At the r2SCAN+rVV10 level, trigonal Ba1 Mg4 N4 Sr1 (P-3m1) shows a calculated band gap of 1.3 eV.
According to r2SCAN meta-GGA, tetragonal As5 Hf4 Si3 (P-42m) has a shear modulus of 83 GPa and a Young's modulus of 206 GPa.
At the r2SCAN meta-GGA level, monoclinic O3 P2 (P2_1/c) shows a magnetic moment of 0.0 μB/atom.
At the derived from HSE06, and from the study of self-trapping (r2SCAN, with the carrier's self-interaction removed), with any spin-orbit correction level, triclinic Ba2 F7 H1 Mo2 O5 (P1) shows a calculated band gap, with any spin-orbit shift, less the depth of the self-trapped hole's level of 1.58 eV.
At the r2SCAN+rVV10 level, the (0001) surface of B4As3S4 (P-3) shows a surface energy of 0.1 J/m2.
At the r2SCAN+U+rVV10 level, V2Si2O8(OH)2·H2O (P-1) shows a density of 2.56 g/cm³ and an energy above competing phases of 77 meV/atom.
According to HSEsol, orthorhombic In1 Li1 Mg3 O5 (Cmcm) has a magnetic moment of 0.0 μB/atom.
At the HSE06 hybrid DFT level, orthorhombic H1 N2 P1 (P2_12_12_1) shows a calculated least direct gap of 6.27 eV.
According to r2SCAN meta-GGA, a (101) slab of orthorhombic C1 La3 Sb1 (Pnma) has a surface energy of 0.8 J/m2.
At the r2SCAN+rVV10 level, rhombohedral Os4 Po1 Te7 (R3) shows a formation energy of -0.1 eV/atom.
According to HSE06+D3, chalcopyrite ZnSnSb2 has a magnetic moment of 0.0 μB/atom.
According to HSE06 with spin-orbit coupling where it matters, averaged at 300 K, over all directions, Al2Te3 (Cc) (carriers: holes) has a mean hole mass in HSE06 of 0.55 mₑ.